Within GGA-PBEsol, V3Cu in Cmmm (remark: without LO-TO splitting) is found to have a top zone-centre optical mode of 284 cm^-1.